With HSE06, we obtain for trigonal Sr7PbTa32O88 (P312, #149) a calculated band gap of 4.45 eV. With r2SCAN, against HSE06's band edges, we obtain for a tin-for-scandium substitution in orthorhombic Ba5Sc6O14 (Cmc21, #36) a donor CTL below the CB minimum of 2.11 eV, an acceptor CTL w.r.t. VBM of 2.96 eV and a deepest defect level measured from the nearest band edge of 2.11 eV. Calculations on tetragonal Ni4FeS4 (P4mm, #99) with r2SCAN yield a shear modulus G of 36 GPa and an E-modulus of 91 GPa. With HSE06, we obtain for hexagonal KCuSe (P63/mmc, #194) a calculated minimum direct band gap of 1.35 eV and a calculated SOC-corrected band gap of 1.30 eV. With band alignment in G0W0 (on r2SCAN's bands), we obtain for the (001) surface of ZnSb4(NH3)6S7 (P-1) (remark: from the mean of two faces 0.8 eV apart) an E_vac − E_VBM at the G0W0 level of 6.26 eV and a G0W0 electron affinity of 3.33 eV. Calculations on the orthorhombic Ca3CuAg(100) surface (Pmc21, #26) with r2SCAN+rVV10 yield a vacuum work function of 2.73 eV. With r2SCAN, we obtain for monoclinic Nd2MnRhO6 (P21/c, #14) (remark: 4f moments left out) a maximum magnetic moment on an individual atom of 3.16 μB, a net magnetization of 0.00 T and a ferromagnetic stabilization energy relative to the lowest competing magnetic order of -11 meV per magnetic atom. With r2SCAN, we obtain for hexagonal EuGaSn (P63/mmc, #194) a ρ of 7.04 g/cm3, a formation energy with respect to competing phases of -37 meV per atom, a crystal binding energy relative to isolated atoms of 3.43 eV atom⁻¹ and a density of states at the Fermi energy of 0.22 per eV per atom. Calculations on monoclinic Gd2HgO4 (C2/m, #12) with r2SCAN yield a shear modulus G of 49 GPa and an E-modulus of 128 GPa. Calculations on rhombohedral Al6Ge5 (R-3c, #167) with r2SCAN+rVV10 yield a ΔE_f of 0.05 eV atom⁻¹. With r2SCANh, we obtain for ilmenite-type MnSnO3 a magnetization M of 0.00 μB per atom. Calculations on NiAs-type ScTe with r2SCAN yield an elongation of the Wulff shape of 1.19, a flatness of the equilibrium crystal habit of 1, a proportion of the equilibrium particle surface occupied by the dominant facet type of 47 %, a Wulff-averaged surface energy of 0.69 J m-2, a formation energy E_f of 5 nm NPs of -1.200 eV atom⁻¹ and an equilibrium morphology sphericity of 0.93. Calculations on Mg4Ni (I4/m) with r2SCAN yield a ρ of 2.79 g/cm3, a formation energy with respect to competing phases of 21 meV per atom, a crystal binding energy relative to isolated atoms of 2.35 eV atom⁻¹ and a density of states at the Fermi energy of 0.33 per eV per atom. Calculations on the monoclinic Ni5O4(AsO4)2(010) surface (C2/m, #12) with BEEF-vdW, on RPBE's structures (remark: relaxed again to a volume 10% larger than its try's) yield a BEEF-vdW oxygen adsorption energy E_ads of 2.21 eV. With a hydrogen-like model (on r2SCAN's band mass), we obtain for a helium-for-ruthenium substitution in B20 RuSi (remark: a hydrogen-like estimate) a defect acceptor ionization energy E_A − E_V calculated with HSE06 of 0.01 eV and a HSE06 ionization energy of the deepest defect level, measured from the nearer band edge of 0.04 eV. Calculations on SrMg12 (I4/mmm) with r2SCAN yield an E_form of the lowest-energy stoichiometric antisite pair of 2.04 eV. Calculations on Cu2CdGeS4 (Pc) with DD-r2SCANH with spin-orbit coupling yield a minimum direct energy gap less the fundamental gap with the dielectric-dependent hybrid DD-r²SCANH of 0.00 eV. With r2SCAN, we obtain for B2 TiBe a mean atomic volume of 12.6 Å^3/atom. Calculations on BeGa2S4 (I-42m) with r2SCAN yield a mean atomic volume of 19.3 Å^3/atom. With r2SCAN, we obtain for orthorhombic BaPdAl4 (Pmma, #51) a ΔE_f of -0.49 eV atom⁻¹. With G₀W₀@r2SCAN, we obtain for double perovskite NiMnSc2O6 (start: r²SCAN) a QP gap E_g from r2SCAN-based G0W0 of 2.85 eV, a minimum spin-conserving direct band gap (r2SCAN+G0W0) of 3.03 eV, an exchange splitting of the conduction band minimum from G0W0 on top of r2SCAN of 0.00 eV and an exchange splitting of the valence band maximum from G₀W₀ on top of r²SCAN of 0.19 eV. With DD-r2SCANH with spin-orbit coupling, we obtain for monoclinic Lu2Hf2O7 (C2/m, #12) a calculated band gap of 7.06 eV. With r2SCAN, we obtain for the monoclinic W3Al2GeSi3(111) surface (C2, #5) a surface formation energy of 2.16 J m-2. Calculations on the trigonal ordered Sc4.5In1.5N(10-10) surface (P-3m1, #164) with r2SCAN+rVV10 yield a vacuum work function of 3.63 eV. With r2SCAN, we obtain for the trigonal ScSiSe3(0001) surface (P-31m, #162) a surface formation energy of 0.03 J m-2. With HSE06, we obtain for RaCrO4 (I41/a) a calculated band gap of 4.15 eV. With r2SCAN, we obtain for tetragonal AgAl3As2Se2 (P-4m2, #115) a r2SCAN electronic dielectric constant of 7.05. Calculations on Zn2SiO5 (Imm2) with r2SCAN yield a ρ of 3.65 g/cm3, a formation energy with respect to competing phases of 115 meV per atom and a crystal binding energy relative to isolated atoms of 4.60 eV atom⁻¹. With r2SCAN, we obtain for the (010) surface of YBi3Ta12O36 (Cm) an ionisation energy of 7.30 eV. Calculations on the orthorhombic Y3AsS2(103) surface (Immm, #71) with r2SCAN (remark: on (103), O next to Y, H to As and Y) yield an E_a(H2O* dissociation, r2SCAN) of 0.74 eV and a r2SCAN saddle-point energy for H2O dissociation of -0.033 eV. With DD-r2SCANH, we obtain for orthorhombic Sm3TaO7 (C2221, #20) (remark: 4f levels left out) a calculated band gap of 6.05 eV. Calculations on the (100) surface of Nd2NCl3 (Pbcn) with the study of adsorption in HSE06+D4 (starting from r2SCAN+rVV10's structures) yield an energy change on hydrogen adsorption using the HSE06 hybrid functional with Grimme's D4 dispersion of 1.99 eV.